First-principles data

compound  space group  functional  result
tetragonal As1 B1 Se4  I-4  r²SCAN+rVV10  linear pressure coefficient of Eg -90.2 meV/GPa; computed volume deformation potential of the band gap aV 2.59 eV; computed logarithmic volume derivative of the minimum direct bandgap -0.28 eV; bulk modulus (K) 28.8 GPa
cubic Fe1 Sn3 Te1  Pm-3m  r²SCAN+rVV10  linear pressure coefficient of Eg -33.1 meV/GPa; computed volume deformation potential of the band gap aV 2.62 eV; computed logarithmic volume derivative of the minimum direct bandgap -0.61 eV; bulk modulus (K) 79.2 GPa
monoclinic Mg1 Ni1 O12 P4  C2/c  r²SCAN+U  linear pressure coefficient of Eg 18.1 meV/GPa; computed volume deformation potential of the band gap aV -1.25 eV; logarithmic derivative of the magnetic moment with respect to volume -0.02; bulk modulus (K) 68.8 GPa
tetragonal C16H40Br6Mg4O5  I-4  r²SCAN+rVV10  linear pressure coefficient of Eg 165 meV/GPa; computed volume deformation potential of the band gap aV -1.66 eV; computed logarithmic volume derivative of the minimum direct bandgap -1.66 eV; bulk modulus (K) 10.0 GPa
monoclinic Gd1 K1 O3 Pd1  C2/m  r2SCAN  linear pressure coefficient of Eg 9.8 meV/GPa; computed volume deformation potential of the band gap aV -0.71 eV; computed logarithmic volume derivative of the minimum direct bandgap -0.81 eV; logarithmic derivative of the magnetic moment with respect to volume 0.01; bulk modulus (K) 72.8 GPa
GdYO3  Pnma  r2SCAN  linear pressure coefficient of Eg 49.9 meV/GPa; computed volume deformation potential of the band gap aV -6.73 eV; computed logarithmic volume derivative of the minimum direct bandgap -6.73 eV; logarithmic derivative of the magnetic moment with respect to volume 0.02; bulk modulus (K) 135 GPa
orthorhombic In2 Se4 Yb1  Cccm  r²SCAN+rVV10  linear pressure coefficient of Eg -13.8 meV/GPa; computed volume deformation potential of the band gap aV 0.53 eV; computed logarithmic volume derivative of the minimum direct bandgap 0.54 eV; bulk modulus (K) 38.3 GPa
C12H10Br2N2Zn  P-1  r²SCAN+rVV10  linear pressure coefficient of Eg -78.9 meV/GPa; computed volume deformation potential of the band gap aV 1.02 eV; computed logarithmic volume derivative of the minimum direct bandgap 0.92 eV; bulk modulus (K) 12.9 GPa